Calculated properties

Ga3Al2PAs4 (space group Cm) by r2SCAN -> volume per atom 22.3 Å^3/atom
tetragonal Co8 Hf1 (space group I4/mmm, tetragonal), Ni atom occupying a Co lattice site (next to 10 Co and 2 Hf), substituted fraction x = 1/24 by PBEsol -> unit cell dimension a 7.571 Å, length of lattice vector c 3.569 Å, average distance from the impurity site to the 12 nearest atoms 2.543 Å, relative change in mean atomic volume -0.030 %
monoclinic As1 Cd3 I3 (space group Pm, monoclinic), neutral interstitial He, supercell of 28 atoms by HISS -> calculated largest gap near E_F 2.145 eV, calculated gap between the highest occupied and lowest unoccupied levels 2.145 eV
MgZn6S3Te4 (space group Cm), As substituting for Te (site 3 of 4), 1 in 12 by HSE06 (remark: doubtful: it includes the strain energy of another functional's geometry) -> energy of substitution 1.67 eV
K3NiO2 (space group P42/mnm), (100) surface, 6.0 Å film by HSE06 -> largest local magnetic moment (spin contribution) 0.928 Bohr magnetons
MgZn3Si2O8 (space group Imm2) by vdW-DF-cx -> calculated largest gap near E_F 2.499 eV, calculated gap between the highest occupied and lowest unoccupied levels 2.499 eV
monoclinic Al2 Cu2 S2 Se1 Te1 (space group Pm, monoclinic) by r2SCAN -> formation enthalpy -0.70 eV atom⁻¹
hexagonal Hf3 In3 Ti2 (space group P63/mcm, hexagonal), (11-20) surface, thickness t = 8.2 Å by HSE06 -> work function φ 4.53 eV
SrAl4O7 (space group C2/c) by vdW-DF-cx -> calculated largest gap near E_F 3.928 eV, calculated gap between the highest occupied and lowest unoccupied levels 3.928 eV; vs experiment: SrAl4O7 (C2/c): optical gap = 5.11 eV (powder, doped with 15% Dy3+, combustion synthesis, UV absorption)
monoclinic Ni1 Si4 Ti1 (space group C2/m, monoclinic), neutral missing Ni atom, supercell size: 36 atoms, reference: pure elements by r2SCAN -> defect formation enthalpy ΔH_f 2.33 eV
tetragonal In2 N1 Ti1 Zn1 (space group P4/mmm, tetragonal) by BEEF-vdW -> density of electronic states g(E) within roughly 0.4 eV on either side of the Fermi level 0.857 states/eV per atom
Hf4 S7 Se1, neutral missing S atom (site 2 of 7) in a sheet, supercell size: 36 atoms, reference: pure elements by r2SCAN (remark: doubtful: it includes the strain energy of another functional's geometry) -> defect formation enthalpy ΔH_f 4.03 eV
orthorhombic Mg1 O6 W2 (space group Pmn21, orthorhombic), Li atom occupying a Mg lattice site, substituted fraction x = 1/4 by r2SCAN -> energy of substitution -0.21 eV
tetragonal Fe8 Ni1 (space group I4/mmm, tetragonal), (110) surface, thickness t = 11.9 Å by r2SCAN -> net magnetic moment μ 2.56 μ_B/atom
MoIr5 (space group C2/m), (110) surface, 10.4 Å film by HSE06 -> calculated bandgap 0.00 eV
rhombohedral Bi1 Se3 Sn1 (space group R-3, rhombohedral) by PET-OMAD-S+D3(BJ) (machine-learned potential) -> formation enthalpy -0.30 eV atom⁻¹